{"compound": "W_Mo in free-standing monolayer 2H-MoS2 under 2% biaxial tensile strain", "method": "HSE", "remark": "not checked against measurements", "neutral-defect formation energy versus bcc W and bcc Mo [eV]": 0.14}
{"compound": "S on Sb's site in free-standing monolayer antimonene (buckled honeycomb)", "method": "r2SCAN+rVV10", "remark": "not checked against measurements", "E_f(q=0) relative to α-S and solid Sb [eV]": 0.35, "E_f^0 with μ_Sb set by the monolayer and the remaining μ_i by the elemental phases [eV]": 0.54}
{"compound": "free-standing 2H-MoSe2 monolayer with Cl replacing one Se atom and a neighbouring Se atom missing from the same plane", "method": "rev-vdW-DF2", "remark": "a lower bound, as the guest's own compounds aren't counted; not checked against measurements", "E_f (q = 0, Mo-rich, μ_Cl from Cl2 gas) [eV]": 1.07, "E_f (q = 0, Se-rich, μ_Cl from Cl2 gas) [eV]": 2.92}
{"compound": "single nitrogen atom adsorbed on a suspended GaSe monolayer", "method": "r2SCAN+rVV10", "remark": "the same atoms are lower as another defect; not checked against measurements", "formation energy for charge state q = 0, with N2 gas as the source [eV]": 3.59}
{"compound": "P-on-Se substitutional defect in unsupported monolayer 2H-WSe2 subjected to 2% equibiaxial compression", "method": "r2SCAN+rVV10", "remark": "depends on the cell's size; a carrier spreads over the cell; a lower bound, as the guest's own compounds aren't counted; not checked against measurements", "formation energy in the neutral charge state in the W-rich limit, with P referenced to black P [eV]": 0.68, "formation energy in the neutral charge state in the Se-rich limit, with P referenced to black P [eV]": 1.47}
{"compound": "CH on Se's site in free-standing monolayer PdSe2 (pentagonal)", "method": "HSE", "remark": "a hybrid suits the metal reservoir poorly; a lower bound, as the guest's own compounds aren't counted; not checked against measurements", "formation energy in the neutral charge state in the Se-rich limit, with C referenced to graphite and H to gas-phase H2 [eV]": 3.25, "formation energy in the neutral charge state in the Pd-rich limit, with C referenced to graphite and H to gas-phase H2 [eV]": 2.60}
{"compound": "free-standing hexagonal BN monolayer with one N atom replaced by Ag", "method": "r2SCAN+rVV10", "remark": "not checked against measurements", "formation energy when neutral (from fcc Ag and N2 gas) [eV]": 8.95}
{"compound": "N_int inside the layer in free-standing InSe monolayer", "method": "rev-vdW-DF2", "remark": "not checked against measurements", "formation energy for charge state q = 0, with N2 gas as the source [eV]": 2.68}
{"compound": "W on Te's site in free-standing monolayer 2H-MoTe2", "method": "rev-vdW-DF2", "remark": "not checked against measurements", "formation energy, neutral charge state, elemental references bcc W and solid Te [eV]": 4.55}
{"compound": "gallium substituting for tin in a free-standing black-phosphorus-like puckered SnSe monolayer", "method": "r2SCAN+rVV10", "remark": "a lower bound, as the guest's own compounds aren't counted; not checked against measurements", "neutral defect formation energy under Sn-rich conditions, with μ_Ga referenced to solid Ga [eV]": 0.52, "neutral defect formation energy under Se-rich conditions, with μ_Ga referenced to solid Ga [eV]": -0.13}
{"compound": "S on Te's site in free-standing monolayer 2H-WTe2", "method": "r2SCAN+rVV10", "remark": "not checked against measurements", "E_f(q=0) relative to α-S and solid Te [eV]": -1.14}
{"compound": "Ni adatom on freestanding monolayer buckled arsenene", "method": "HSE", "remark": "a hybrid suits the metal reservoir poorly; not checked against measurements", "uncharged-defect formation energy (μ_Ni from bulk fcc Ni) [eV]": 1.23}
{"compound": "antimony atom replacing sulfur in a free-standing 1T-PtS2 monolayer", "method": "rev-vdW-DF2", "remark": "not checked against measurements", "E_form of the neutral defect relative to elemental solid Sb and α-S [eV]": 1.24}